Formula & Space group & Method & Density of states at the Fermi energy including spin-orbit interaction [per eV per atom] & Cohesive energy Ec including the spin-orbit interaction [eV per atom] \\
\hline
Pt4Cu3Zn & I4/mmm, no. 139 & DFT-r2SCAN & 0.43 & 4.49 \\